PBE0-D3(BJ) on r2SCAN+rVV10 geometries run on amorphous SiCN:H with a hydrogen content of 39 at.% (simulation cell Si36N22C28H54), reaction Si-C + H2O → Si-OH + H-C of one molecule with one Si-C bond, one typical bond, r = 1.9 Å, θ(Si–C–X) = 104°/110°/121°, nearest neighbors of attacked Si: 1 N and 3 C, of leaving C: 1 H and 3 Si (remark: not checked against measurements; the glass is a bond-switching model) finished: energy of the molecule beside the bond before it reacts (relative to the free gas and the empty glass) = 0.06 eV